r2SCAN predicts that Ga1 O6 Sc3 (Cmc21, #36) has a strongest infrared line of 394 cm-1, a strongest infrared line's intensity of 1558 km/mol, a total infrared intensity of 9315 km/mol and a highest polar longitudinal frequency of 753 cm-1.
r2SCAN+U and HSE06 gives LiMnAsO4 (lithium manganese arsenate) (Pnma, #62) a strongest infrared line of 758 cm-1, a strongest infrared line's intensity of 556 km/mol, a total infrared intensity of 3570 km/mol and a highest polar longitudinal frequency of 901 cm-1.
r2SCAN gives La1 N4 Nb1 Sr2 (Pmn21, #31) a strongest infrared line of 539 cm-1, a strongest infrared line's intensity of 2698 km/mol, a total infrared intensity of 9637 km/mol and a highest polar longitudinal frequency of 772 cm-1.
r2SCAN+U and HSE06 gives Ba2 Fe1 In1 O5 (Imma, #74) a strongest infrared line of 634 cm-1, a strongest infrared line's intensity of 931 km/mol, a total infrared intensity of 6446 km/mol and a highest polar longitudinal frequency of 770 cm-1.
r2SCAN predicts that Ga1 In3 O6 (R-3, #148) has a strongest infrared line of 349 cm-1, a strongest infrared line's intensity of 2202 km/mol, a total infrared intensity of 6663 km/mol and a highest polar longitudinal frequency of 645 cm-1.
r2SCAN predicts that F7 Ge1 In1 (P21, #4) has a strongest infrared line of 582 cm-1, a strongest infrared line's intensity of 451 km/mol, a total infrared intensity of 2484 km/mol and a highest polar longitudinal frequency of 724 cm-1.
r2SCAN+rVV10 and r2SCAN gives Ag1 Bi1 P2 Se6 (R-3, #148) a strongest infrared line of 426 cm-1, a strongest infrared line's intensity of 1196 km/mol, a total infrared intensity of 2543 km/mol and a highest polar longitudinal frequency of 454 cm-1.
r2SCAN+rVV10 and r2SCAN predicts that YBiS3 (P21/m) has a strongest infrared line of 169 cm-1, a strongest infrared line's intensity of 847 km/mol, a total infrared intensity of 2698 km/mol and a highest polar longitudinal frequency of 319 cm-1.